LAK predicts that CsRb₂K₃TeS₂Se₃ (space group No. 1) (remark: doubtful: it includes the strain energy of another functional's geometry) has an enthalpy of mixing ΔH_mix from the R3 end members Rb₃K₃TeS₂Se₃ and Cs₃K₃TeS₂Se₃ of 2.322 meV/atom.